At the r²SCAN level, the As interstitial (As_i) in AlRuO4 (P2_1/c, No. 14) (remark: with one Al atom pushed out of its site) shows a partial atomic volume of a single added As atom of 12.2 Å³.